Computed values

[r²SCAN] BiBa₂KO₅ (Immm), -1% biaxial strain in the (010) plane: elastic strain energy = 2.037 meV atom⁻¹, mean in-plane stress (negative in compression) = -1.752 GPa
[GGA-PBEsol] rock-salt SrO (Fm3̄m), +2.25% uniaxial strain along [001]: elastic strain energy = 3.860 meV atom⁻¹, uniaxial tensile stress (negative in compression) = 3.201 GPa
[r2SCAN+rVV10] W₂Se₃Te (P3m1), -3% biaxial strain in the (0001) plane: elastic strain energy = 28.56 meV atom⁻¹, mean in-plane stress (negative in compression) = -7.350 GPa
[MACE-MPA-0 (machine-learned potential)] AgPd₂Sr₂ (Immm), +0.75% shear strain between [010] and [100]: elastic strain energy = 0.129 meV atom⁻¹, shear stress = 0.218 GPa
[r²SCAN] YTeH (P6̄m2), -3.6% uniaxial strain along [0001], other dimensions held: elastic strain energy = 12.95 meV atom⁻¹, uniaxial tensile stress (negative in compression) = -5.936 GPa
[r2SCAN+rVV10] WOCl4 (I4), -1% biaxial strain in the (001) plane: elastic strain energy = 0.408 meV atom⁻¹, mean in-plane stress (negative in compression) = -0.285 GPa
[WC] B20 CoSi (P213), -1.5% uniaxial strain along [111]: elastic strain energy = 2.593 meV atom⁻¹, uniaxial tensile stress (negative in compression) = -5.088 GPa
[MACE-MPA-0 (machine-learned potential)] GaZnHfMg (Pmmm), +2.25% biaxial strain in the (010) plane: elastic strain energy = 7.055 meV atom⁻¹, mean in-plane stress (negative in compression) = 2.681 GPa
[r2SCAN+rVV10+SOC] Y₂LuLaO₆ (Pm), -1% uniaxial strain along [100]: elastic strain energy = 0.535 meV atom⁻¹, uniaxial tensile stress (negative in compression) = -1.231 GPa
[r2SCAN+D3(BJ)] AlSCl (P3m1), +0.5% uniaxial strain along [1-100]: elastic strain energy = 0.155 meV atom⁻¹, uniaxial tensile stress (negative in compression) = 0.428 GPa
[rigid-ion Morse (force field)] Ruddlesden–Popper Ti₃Sr₄O₁₀, +0.8% biaxial strain in the (110) plane: elastic strain energy = 1.541 meV atom⁻¹, mean in-plane stress (negative in compression) = 2.376 GPa
[GGA-PBEsol] V₂MgO₆ (C2/m), -2.4% biaxial strain in the (010) plane, other dimensions held: elastic strain energy = 4.969 meV atom⁻¹, mean in-plane stress (negative in compression) = -2.520 GPa
[PET-OMAD-S (machine-learned potential)] PdSe2 (Pa-3), +2.25% biaxial strain in the (001) plane: elastic strain energy = 5.406 meV atom⁻¹, mean in-plane stress (negative in compression) = 2.154 GPa
[MS-PBEl] Cd₂K₂OSe₂ (C2/m), -1.5% biaxial strain in the (010) plane: elastic strain energy = 2.097 meV atom⁻¹, mean in-plane stress (negative in compression) = -0.781 GPa
[GGA-PBEsol] chalcopyrite CdSiAs₂ (I4̄2d), +2% biaxial strain in the (100) plane, other dimensions held: elastic strain energy = 8.322 meV atom⁻¹, mean in-plane stress (negative in compression) = 2.698 GPa
[PBEsol+D3(BJ)] Te (P3₁21), +1% uniaxial strain along [0001] (remark: doubtful: it relaxed to a cell whose proportions differ from the given one's by over 8%): elastic strain energy = 0.612 meV atom⁻¹, uniaxial tensile stress (negative in compression) = 0.606 GPa